DFT results

formula; space group; theory; ε(0)
YNbO₄; I4₁/amd; DFT (PBEsol); 13